formula	symmetry	case	theory	remark	result
orthorhombic BaMgS2 (001) surface	Pmmn	9.4 Å film	mBEEF	doubtful: it includes the strain energy of another functional's geometry	E_surf 0.39 J m-2
trigonal GaAl2N2P	P3m1	neutral N-site vacancy (V_N) (next to 1 Al and 3 Ga), 24-atom cell, from the pure elements	r2SCAN+SOC	-	formation enthalpy 3.12 eV
tetragonal Y2ZrInO	P4/mmm	neutral Zr-site vacancy (V_Zr), 30-atom cell	OFR2	-	electronic DOS in a window of about ±0.4 eV centered on the Fermi energy 0.672 states/eV per atom
orthorhombic MgZn2S3	Cmc21	-	PBEsol+D3	-	theoretical E_g 2.57 eV